First-principles data

Within r²SCAN+rVV10, a top Zr atom (originally bonded to 6 F) carrying 4 CH3COO (the surface has 4 F fewer) on β-phase ZrF$_4$(100) (simulation cell with a 1.54 nm² cross-section parallel to the surface) (remark: a state may be metastable) is found to have a Bader partial charge on the zirconium atom of 2.86 e, a net Bader charge of all ligands of -2.57 e, a Δz(Zr), outward positive of 0.18 Å, a shortest Zr-surface bond distance, d$_{min}$ of 2.10 Å and a number of remaining Zr–surface bonds of 4.

A nitrogen dopant on an oxygen site paired with a molybdenum dopant on an indium site in bixbyite indium oxide (charge +1, spin 1/2, on the In site with 6 O at a mean 2.19 Å, about C1 symmetry, nucleus: In with 6 O at 2.12 to 2.24 Å, 3.95 Å from the atom with the most spin) was studied in HSE (remark: the isotropic part lacks core polarization), where its smallest-magnitude principal value of the ¹¹⁵In hyperfine tensor equals 50.8 MHz, its intermediate-magnitude principal value of the ¹¹⁵In hyperfine tensor equals 50.9 MHz and its ¹¹⁵In hyperfine A-tensor eigenvalue with the largest absolute value equals 56.0 MHz.